First-principles data

hafnium niobium nitride (Hf$_{2}$NbN$_{3}$) (space group Immm) by PBEsol (remark: without LO-TO splitting) -> maximum zone-center phonon frequency (no LO-TO splitting) 559 cm⁻¹